1. Al3BeCo4Fe4Si4 [P-43m], spin-orbit: if heavy: r²SCAN phonon-limited resistivity at 300 K along the best direction in r2SCAN, with any correction for spin-orbit coupling 2.95 μΩ cm, ratio of the highest to the lowest resistivity by direction in r2SCAN, with any correction for spin-orbit coupling 1.00, phonon-limited resistivity at 77 K by Ziman's formula in r2SCAN, with any correction for spin-orbit coupling 0.18 μΩ cm, rise of the phonon-limited resistivity with temperature at 300 K in r2SCAN, with any correction for spin-orbit coupling 0.457 % per K, Drude lifetime of the electrons at 300 K in r2SCAN, with any correction for spin-orbit coupling 122.5 fs, plasma energy in r2SCAN, with any correction for spin-orbit coupling 3.68 eV
2. GaLi2Zn [F-43m], spin-orbit: if heavy: r²SCAN phonon-limited resistivity at 300 K along the best direction in r2SCAN, with any correction for spin-orbit coupling 7.06 μΩ cm, ratio of the highest to the lowest resistivity by direction in r2SCAN, with any correction for spin-orbit coupling 1.00, phonon-limited resistivity at 77 K by Ziman's formula in r2SCAN, with any correction for spin-orbit coupling 0.98 μΩ cm, rise of the phonon-limited resistivity with temperature at 300 K in r2SCAN, with any correction for spin-orbit coupling 0.382 % per K, Drude lifetime of the electrons at 300 K in r2SCAN, with any correction for spin-orbit coupling 12.7 fs, plasma energy in r2SCAN, with any correction for spin-orbit coupling 7.39 eV
3. AlB2 [P6/mmm], spin-orbit: if heavy: r²SCAN phonon-limited resistivity at 300 K along the best direction in r2SCAN, with any correction for spin-orbit coupling 3.55 μΩ cm, ratio of the highest to the lowest resistivity by direction in r2SCAN, with any correction for spin-orbit coupling 1.19, phonon-limited resistivity at 77 K by Ziman's formula in r2SCAN, with any correction for spin-orbit coupling 0.12 μΩ cm, rise of the phonon-limited resistivity with temperature at 300 K in r2SCAN, with any correction for spin-orbit coupling 0.550 % per K, Drude lifetime of the electrons at 300 K in r2SCAN, with any correction for spin-orbit coupling 14.6 fs, plasma energy in r2SCAN, with any correction for spin-orbit coupling 9.19 eV
4. Al2GeNi4Zn [I4/mmm], spin-orbit: if heavy: r²SCAN phonon-limited resistivity at 300 K along the best direction in r2SCAN, with any correction for spin-orbit coupling 9.89 μΩ cm, ratio of the highest to the lowest resistivity by direction in r2SCAN, with any correction for spin-orbit coupling 1.00, phonon-limited resistivity at 77 K by Ziman's formula in r2SCAN, with any correction for spin-orbit coupling 1.64 μΩ cm, rise of the phonon-limited resistivity with temperature at 300 K in r2SCAN, with any correction for spin-orbit coupling 0.360 % per K, Drude lifetime of the electrons at 300 K in r2SCAN, with any correction for spin-orbit coupling 11.5 fs, plasma energy in r2SCAN, with any correction for spin-orbit coupling 6.54 eV
5. CNZr2 [P63/mmc], spin-orbit: if heavy: r²SCAN phonon-limited resistivity at 300 K along the best direction in r2SCAN, with any correction for spin-orbit coupling 19.56 μΩ cm, ratio of the highest to the lowest resistivity by direction in r2SCAN, with any correction for spin-orbit coupling 1.38, phonon-limited resistivity at 77 K by Ziman's formula in r2SCAN, with any correction for spin-orbit coupling 1.47 μΩ cm, rise of the phonon-limited resistivity with temperature at 300 K in r2SCAN, with any correction for spin-orbit coupling 0.478 % per K, Drude lifetime of the electrons at 300 K in r2SCAN, with any correction for spin-orbit coupling 17.1 fs, plasma energy in r2SCAN, with any correction for spin-orbit coupling 3.46 eV
6. Zr3B4Se [P-6m2], spin-orbit: if heavy: r²SCAN phonon-limited resistivity at 300 K along the best direction in r2SCAN, with any correction for spin-orbit coupling 10.48 μΩ cm, ratio of the highest to the lowest resistivity by direction in r2SCAN, with any correction for spin-orbit coupling 1.58, phonon-limited resistivity at 77 K by Ziman's formula 0.85 μΩ cm, rise of the phonon-limited resistivity with temperature at 300 K in r2SCAN, with any correction for spin-orbit coupling 0.460 % per K, Drude lifetime of the electrons at 300 K in r2SCAN, with any correction for spin-orbit coupling 38.5 fs, plasma energy in r2SCAN, with any correction for spin-orbit coupling 3.26 eV
7. CNb2Se2 [P-3m1], spin-orbit: if heavy: r²SCAN phonon-limited resistivity at 300 K along the best direction in r2SCAN, with any correction for spin-orbit coupling 38.19 μΩ cm, ratio of the highest to the lowest resistivity by direction in r2SCAN, with any correction for spin-orbit coupling 25.83, phonon-limited resistivity at 77 K by Ziman's formula in r2SCAN, with any correction for spin-orbit coupling 7.67 μΩ cm, rise of the phonon-limited resistivity with temperature at 300 K in r2SCAN, with any correction for spin-orbit coupling 0.384 % per K, Drude lifetime of the electrons at 300 K in r2SCAN, with any correction for spin-orbit coupling 9.4 fs, plasma energy in r2SCAN 3.04 eV
8. LiN4Ti4 [I4/m], spin-orbit: if heavy: r²SCAN phonon-limited resistivity at 300 K along the best direction in r2SCAN, with any correction for spin-orbit coupling 13.22 μΩ cm, ratio of the highest to the lowest resistivity by direction in r2SCAN, with any correction for spin-orbit coupling 2.32, phonon-limited resistivity at 77 K by Ziman's formula in r2SCAN, with any correction for spin-orbit coupling 0.86 μΩ cm, rise of the phonon-limited resistivity with temperature at 300 K in r2SCAN, with any correction for spin-orbit coupling 0.498 % per K, Drude lifetime of the electrons at 300 K in r2SCAN, with any correction for spin-orbit coupling 11.5 fs, plasma energy in r2SCAN, with any correction for spin-orbit coupling 4.48 eV
9. As3GeIn4 [I-42m], spin-orbit: if heavy: r²SCAN phonon-limited resistivity at 300 K along the best direction in r2SCAN, with any correction for spin-orbit coupling 48.92 μΩ cm, ratio of the highest to the lowest resistivity by direction in r2SCAN, with any correction for spin-orbit coupling 1.07, phonon-limited resistivity at 77 K by Ziman's formula in r2SCAN, with any correction for spin-orbit coupling 9.12 μΩ cm, rise of the phonon-limited resistivity with temperature at 300 K in r2SCAN, with any correction for spin-orbit coupling 0.354 % per K, Drude lifetime of the electrons at 300 K 9.8 fs, plasma energy in r2SCAN 3.15 eV
10. CV2 [P-3m1]: r²SCAN phonon-limited resistivity at 300 K along the best direction in r2SCAN, with any correction for spin-orbit coupling 21.37 μΩ cm
11. Ca2Cu3Zn14 [R-3m], spin-orbit: if heavy: r²SCAN phonon-limited resistivity at 300 K along the best direction in r2SCAN, with any correction for spin-orbit coupling 14.50 μΩ cm, ratio of the highest to the lowest resistivity by direction in r2SCAN, with any correction for spin-orbit coupling 1.19, phonon-limited resistivity at 77 K by Ziman's formula in r2SCAN, with any correction for spin-orbit coupling 2.80 μΩ cm, rise of the phonon-limited resistivity with temperature at 300 K in r2SCAN, with any correction for spin-orbit coupling 0.355 % per K, Drude lifetime of the electrons at 300 K in r2SCAN, with any correction for spin-orbit coupling 12.1 fs, plasma energy in r2SCAN, with any correction for spin-orbit coupling 4.98 eV
12. BRu [P63/mmc]: r²SCAN phonon-limited resistivity at 300 K along the best direction in r2SCAN, with any correction for spin-orbit coupling 13.67 μΩ cm
13. AsMgNa3 [P4/nmm]: r²SCAN phonon-limited resistivity at 300 K along the best direction in r2SCAN, with any correction for spin-orbit coupling 10.86 μΩ cm
14. Zr4CN [I41md]: r²SCAN phonon-limited resistivity at 300 K along the best direction in r2SCAN, with any correction for spin-orbit coupling 37.48 μΩ cm
15. Al5Co2 [P63/mmc]: r²SCAN phonon-limited resistivity at 300 K along the best direction in r2SCAN, with any correction for spin-orbit coupling 16.59 μΩ cm
16. NiOZr3 [Cmcm], spin-orbit: if heavy: r²SCAN phonon-limited resistivity at 300 K along the best direction in r2SCAN, with any correction for spin-orbit coupling 49.36 μΩ cm, ratio of the highest to the lowest resistivity by direction in r2SCAN, with any correction for spin-orbit coupling 1.72, phonon-limited resistivity at 77 K by Ziman's formula in r2SCAN, with any correction for spin-orbit coupling 10.85 μΩ cm, rise of the phonon-limited resistivity with temperature at 300 K in r2SCAN, with any correction for spin-orbit coupling 0.364 % per K, Drude lifetime of the electrons at 300 K in r2SCAN, with any correction for spin-orbit coupling 6.8 fs, plasma energy in r2SCAN, with any correction for spin-orbit coupling 3.29 eV